First-principles data

We ran RPBE ΔSCF on r²SCAN+rVV10 geometries on an I atom (bonded to 2 Ni and Al of the surface) of reacted HI (split into I (on Al and Ni) and H (on Ni)) on bare NiAl (110) substrate (surface coverage 1.08 nm⁻²) (remark: not checked against measurements; other products may be lower) and found that its core-level I 3d5/2 binding-energy shift (relative to I bonded to H in gaseous HI, after adding the adsorbate-free surface's work function) is -3.04 eV.

We ran CCSD(T)//ωB97X-D3(BJ) on dissociative electron ionisation of an isolated RuOBr3 molecule into RuBr3⁺, atomic oxygen and 2 outgoing electrons (remark: not checked against measurements; some of this molecule's thresholds have a large triples correction; a ground state's spin is unsure) and found that its thermochemical threshold energy at 0 K is 13.45 eV.

We ran rev-vdW-DF2//r²SCAN+rVV10 on CF2 adsorbed on α-cristobalite SiO2(101) with 4.9 Si-CH3 per nm² (coverage 0.61 per nm², reacted: CHF2 (with H from the surface, on C)) (remark: not checked against measurements; other products may be lower) and found that its reactive adsorption energy from the gas (negative if exothermic) is -2.68 eV.

When an H atom (neighbours In at 2.05 Å (which has 4 O), In at 2.06 Å (4 O), In at 2.32 Å (5 O); nearest O at 2.62 and 2.62 Å) at an O vacancy holding two H (charge 0; as two H on metals; the missing O was bonded to 4 In; nearest metals In at 2.2 Å, In at 2.2 Å, In at 2.2 Å, In at 2.3 Å and In at 3.7 Å) in amorphous indium gallium zinc oxide with an atomic ratio of In:Ga:Zn = 4:1:1 is calculated with HSE06 on r²SCAN geometries (remark: such values missed their lab check, which had only other elements; a learned potential made the glass; includes a lasting rearrangement of the glass), the quadrupole coupling C_Q of ²H is 0.027 MHz and the field-gradient asymmetry η is 0.56.

We ran transition-state theory on r²SCAN+rVV10 on the reaction [C6H4N3]* + HfCp(NMe2)3 → NMe2* + [C6H4N3]Hf(C5H5)(NMe2)2* (HfCp(NMe2)3 = (cyclopentadienyl)tris(dimethylamido)hafnium) at a full inhibitor layer of benzotriazole (bound by benzotriazole → C6H4N3* + ½ H2; 4.7 per nm²) on clean copper (111) surface (1.48 nm² supercell, gas pressure 10 Pa) (remark: not checked against measurements; a structure isn't fully relaxed; a surface atom is drawn up, over an unknown barrier; from a constrained structure, not a true saddle; the final products' energy is unknown; with estimated vibrations) and found that its log10 of the net rate per site in s⁻¹, ignoring competing reactions (150 °C) is -79.1, its log10 of the net rate per site in s⁻¹, ignoring competing reactions (250 °C) is -65.0 and its log10 of the net rate per site in s⁻¹, ignoring competing reactions (350 °C) is -55.5.

When the gas-phase ion-pair formation e⁻ + InCl(NMe2) → In(NMe2)⁺ + Cl⁻ + e⁻ is calculated with CCSD(T)//ωB97X-D3(BJ) (remark: not checked against measurements), the thermochemical threshold energy at 0 K is 5.75 eV.

When the gas-phase reaction InH2(NH2) → InH2 + NH2 is calculated with r²SCAN-D4//PBE0-D3(BJ) (remark: not checked against measurements), the bond dissociation enthalpy at 298 K is 305.1 kJ/mol.

We ran DD-r²SCAN + one-dimensional multiphonon theory with HSE06 coupling on the oxygen self-interstitial in sapphire (aluminum(III) oxide) (spin state with total moment 1 μB for defect charge +1 and 0 μB for defect charge 0) (remark: the carrier changes its orbital on the way; from an extrapolated curve; near or past the s-wave limit, so it only shows fast capture; depends on where the coupling is taken; such values missed their lab check badly, and real capture can be far faster) and found that its direct multiphonon capture cross-section at 300 K (hole capture at charge 0) is 4.5e-14 cm².

When O-vacancy defect near the interface of an amorphous HfO2 film on amorphous SiO2 (2.7 Å into the amorphous HfO2 from interface 1, total charge 0, reaction: the O vacancy + H2 → 2 H on its cations) is calculated with HISS (remark: one path at one site in one model; an end point may not be fully relaxed; more than one step, with one saddle converged; the path dips below its end; not checked against measurements), the reverse barrier is 3.03 eV.

When the gas-phase dissociation SiCl4(NHMe2) → SiCl4 + HNMe2 is calculated with ωB97M-V//ωB97X-D3(BJ) (remark: not checked against measurements), the bond dissociation energy at 0 K is 0.18 eV.

We ran ωB97M-V/SMD//B3LYP-D4 on Ge–H cleavage of GeH(GeH3)(OH)-H by OH⁻ (germanium cluster model, aqueous) (plus 3 explicit H2O, etchant conc. 1 M, proceeding associatively) (remark: this method missed its lab check; ωB97M-V's barriers for Ge and SiGe are far above those from measured etch rates) and found that its gas-phase electronic part of the Gibbs energy barrier at 25 °C is 3.0 kJ/mol, its continuum solvation part of the Gibbs energy barrier at 25 °C is 36.5 kJ/mol, its zero-point part of the Gibbs energy barrier at 25 °C is 8.3 kJ/mol, its thermal enthalpy part of the Gibbs energy barrier at 25 °C is -3.7 kJ/mol and its entropic (-TΔS) part of the Gibbs energy barrier at 25 °C is 61.7 kJ/mol.

When the reaction Ti-O + H2O → Ti-OH + H-O of one molecule with one Ti-O bond in SrTiO3 with an amorphous structure (at one 1.8 Å bond between the attacked Ti (bonded to 5 O) and the leaving O (bonded to 1 Ti and 3 Sr, at 100°, 100° and 106° to the bond), selected for its low transition state) is calculated with rev-vdW-DF2 on r²SCAN+rVV10 geometries (remark: barely checked against measurements; a learned potential made the glass; other bonds change too; probably about 0.2 eV too low, to judge by coupled cluster on molecules; the search is unsure in glasses with a metal; includes the molecule's move from another atom, where it may react more easily; the attacked bond doesn't fully break; a higher saddle may lie on the way), the activation barrier (from the molecule's lowest state beside the bond) is 0.34 eV.

We ran HISS on nitrogen substituting for oxygen in amorphous indium gallium oxide with In:Ga = 1:1 (at an O site with original bond lengths of 1.84 and 1.84 Å (Ga–O) and 2.18 Å (In–O)) (remark: a learned potential made the glass; not checked against measurements, and a related check on crystals missed; a single hole may be bound too weakly; one site in one model; includes a lasting rearrangement of the glass) and found that its transition level below conduction band (+1/0) is 0.98 eV and its transition level above valence band (+1/0) is 2.81 eV.

We ran r²SCAN ΔSCF on r²SCAN+rVV10 geometries on a surface Ir atom (bonded to 9 Ir, and to N of the adsorbate; 1.1 Å below the adsorbate-free surface's top heavy atom) beside intact adsorbed NF3 on Ir(111) slab with a p(2×2) array of O adatoms in threefold fcc positions (¼ monolayer) (surface coverage 0.98 nm⁻²) (remark: its lab check passed, but had no case like this; at best metastable, as a reacted form is lower) and found that its core-level Ir 4f7/2 binding energy (from the Fermi level, calibrated to one measured line) is 60.55 eV, its core-level Ir 4f7/2 binding-energy shift (relative to the substrate's own line) is -0.26 eV, its initial-state part of the Ir 4f7/2 shift (relative to the substrate's own line) is -0.38 eV and its final-state (screening) part of the Ir 4f7/2 shift (relative to the substrate's own line) is 0.12 eV.

When gaseous Zn(N(CH3)2)(CH3) is calculated with ωB97X-D3(BJ), the dipole moment is 0.34 D.

We ran LAK on r²SCAN geometries on an O atom (neighbours Zn at 1.90 Å (which has 4 O), Zn at 2.05 Å (5 O), In at 2.11 Å (5 O); 2.38 Å from the defect) at interstitial H (charge 0; as H on metal; nearest metals Zn at 1.8 Å, Zn at 1.8 Å, Ga at 3.1 Å, In at 3.1 Å and Zn at 3.2 Å) in amorphous indium gallium zinc oxide with an atomic ratio of In:Ga:Zn = 1:1:4 (remark: a learned potential made the glass; the structure isn't a minimum in HSE06; this form is never the stable one in HSE06) and found that its isotropic ¹⁷O hyperfine coupling is -46.0 MHz, its principal ¹⁷O hyperfine value (smallest in size) is -16.0 MHz, its principal ¹⁷O hyperfine value (middle in size) is -17.0 MHz and its principal ¹⁷O hyperfine value (largest in size) is -103 MHz.

We ran transition-state theory on RPBE-D3(0) on r²SCAN+rVV10 geometries on one Ne atom on free-standing graphene with a divacancy whose 4 rim atoms are replaced by O (remark: not checked against measurements; rough, by a factor of ten or more; no tunnelling) and found that its log10 of the rate of crossing the barrier through the sheet in s⁻¹ (per opening, from the gas at 1 bar, 25 °C) is -43.9 and its log10 of the rate of crossing the barrier through the sheet in s⁻¹ (per opening, from the gas at 1 bar, 400 °C) is -16.1.

We ran r²SCAN ΔSCF on r²SCAN+rVV10 geometries on a surface Ga atom (bonded to 3 O, and to O of the adsorbate; 1.2 Å below the adsorbate-free surface's top heavy atom) beside reacted MeOH (split into CH3O (on Ga) and H (on O)) on amorphous InGaZnO4 with 6.9 OH per nm² (coverage 0.86 per nm²) (remark: its lab check passed, but had no case like this; one small patch, and a learned potential made the glass; the surface is metastable, as it has a lower form; its calibration, in a metal, may not carry over; other products may be lower) and found that its core-level Ga 2p3/2 binding energy (from the vacuum level of the adsorbate-free surface, calibrated to one measured line) is 1122.08 eV.

When a short-circuited WN(0001)/AlN(0001)/WN(0001) capacitor with a wurtzite film and W-terminated electrodes (8 cation layers, NiAs-type WN pseudomorphic to the film, single ferroelectric domain, abrupt junctions) is calculated with PBEsol on r²SCAN+rVV10 geometries (remark: the same calculation in r2SCAN+rVV10 missed its lab check; includes any change in the interface's bonding), the change in the electron barrier on polarization switching (pointing away from the electrode minus toward it) is -0.71 eV.

We ran scalar-relativistic PBE0 on an isolated pair of neutral He and Ba atoms (lowest electronic state found, spin-unrestricted) (remark: unlike r2SCAN's) and found that its net number of unpaired spins (0.2 Å apart) is 0.00, its net number of unpaired spins (0.25 Å apart) is 0.00, its net number of unpaired spins (0.3 Å apart) is 0.00, its net number of unpaired spins (0.7 Å apart) is 0.00, its net number of unpaired spins (0.8 Å apart) is 0.00 and its net number of unpaired spins (0.9 Å apart) is 0.00.

When the gas-phase dissociative ionization e⁻ + AlFCl → AlCl + F⁺ + 2 e⁻ is calculated with CCSD(T)//ωB97X-D3(BJ) (remark: not checked against measurements), the thermochemical threshold energy at 0 K is 21.96 eV.

When Ni on Si's site in 3C-SiC [F-43m] (net spin 1 μB at charge +1 and 2 μB at charge 0) is calculated with HISS (remark: such values missed their lab check), the vertical emission energy if radiative (electron capture at charge +1) is 1.86 eV, the vertical photoionization energy (electron release from charge 0) is 2.48 eV, the vertical emission energy if radiative (hole capture at charge 0) is 0.27 eV and the vertical photoionization energy (hole release from charge +1) is 0.89 eV.

We ran optB88-vdW//PBE0-D3(BJ) on the gas-phase reaction Al(CH3)2Cp → AlCp + C2H6 (remark: not checked against measurements) and found that its reaction enthalpy at 298 K is 42.1 kJ/mol.

We ran LDA on anatase-phase TiO2 with 1 Ti replaced by Bi and 1 O replaced by F in a cell of 8 formula units (lowest-energy configuration found, zero stress, space group Cm, ideal anatase axes with a ≤ b) (remark: the same calculation in PBEsol on the r2SCAN+rVV10 structure missed its lab check; functionals give different space groups) and found that its optical permittivity along a is 6.08, its optical permittivity along b is 6.73 and its optical permittivity along c is 6.30.

When a parallel bilayer of MoSe2 on WSe2 in AbA CaC stacking (sites lettered from the bottom, anions in capitals, strained to a common lattice, doped by two symmetric gates, carriers at 300 K, atoms held fixed, steps are vacuum above minus below, each extrapolated to the plane midway between the outermost atoms) is calculated with r²SCAN+rVV10 (remark: this method missed its lab check), the electrostatic potential step with 3×10¹³ electrons per cm² is -185.2 mV.

We ran r²SCAN on tin-doped 3C-SiC (F-43m) with [Sn_C] = 4.5×10²⁰ cm⁻³ (0.926% of that sublattice) (periodic neutral impurities, r2SCAN lattice of the undoped host, spin-orbit coupling neglected) (remark: not checked against measurements) and found that its number of free carriers per dopant in the host's bands is 0.00.

When near-interfacial In-site Al in a heterostructure of amorphous Al2O3 on bixbyite-phase In2O3(001) (located in bixbyite-type In2O3 at a distance of 1.1 Å from interface 1) is calculated with r²SCAN (remark: one site in one model; shallow levels aren't counted), the stable charge with the Fermi level at the VBM of bixbyite In2O3 is 1 e and the stable charge with the Fermi level at the CBM of bixbyite In2O3 is 0.00 e.

When the aqueous conversion of [Ag(C2H3O2)(H2O)2] (distorted T-shaped, singlet, ligand bound by 1 carboxyl O) to [Ag(C2H3O2)(H2O)] (linear, singlet, ligand bound by 1 carboxyl O) (balanced by liquid water; ligand, in any protonation state: acetate) is calculated with PBE0-D3(BJ)/SMD//B3LYP-D4 with no outer waters (remark: not checked against measurements), the standard Gibbs energy change at 25 °C is -9.7 kJ/mol.

When an isolated pair of neutral Be and Os atoms (lowest electronic state found, spin-unrestricted) is calculated with scalar-relativistic r²SCAN (remark: spin-contaminated, so the true ground state's may differ), the net number of unpaired spins (1.4 Å apart) is 2, the net number of unpaired spins (1.5 Å apart) is 2, the net number of unpaired spins (1.6 Å apart) is 2 and the net number of unpaired spins (1.8 Å apart) is 2.

We ran PBEsol on a random distribution of interstitial hydrogen in CoSi2 (cobalt disilicide) [Fm-3m] (defect-to-lattice-site ratio 2.9:100) and found that its shortest distance from H to the nearest H is 2.47 Å, its shortest distance from H to the nearest Co is 1.47 Å, its shortest distance from H to the nearest Si is 1.90 Å, its shortest distance from Co to the nearest Co is 3.64 Å, its shortest distance from Co to the nearest Si is 2.24 Å and its shortest distance from Si to the nearest Si is 2.51 Å.

We ran LAK on r²SCAN geometries on a Ga atom (bonded to 5 O at 1.90 to 2.03 Å) in amorphous ternary oxide containing gallium and zinc in a mole ratio of 1 to 1 (melt-quench model no. 1, without defects) (remark: such values missed their lab check; a learned potential made the glass) and found that its quadrupole coupling C_Q of ⁷¹Ga is 7.1 MHz.

We ran r²SCAN ΔSCF on r²SCAN+rVV10 geometries on a Mg atom (bonded to 3 O of the surface) of the adsorbed product of the step O-H* + O-Mg(C5H5)* → (O)2Mg* + CpH (earlier: MgCp2 binds at O-H and loses Cp as CpH) on OH-terminated MgO(111) with a bridging OH density of 13.1 nm⁻² (surface coverage 1.09 nm⁻²) (remark: not checked against measurements; the product may have lower forms) and found that its core-level Mg 2p3/2 binding-energy shift (relative to Mg bonded to 10 C in gaseous MgCp2) is -3.44 eV, its initial-state part of the Mg 2p3/2 shift (relative to Mg bonded to 10 C in gaseous MgCp2) is -2.92 eV and its final-state (screening) part of the Mg 2p3/2 shift (relative to Mg bonded to 10 C in gaseous MgCp2) is -0.52 eV.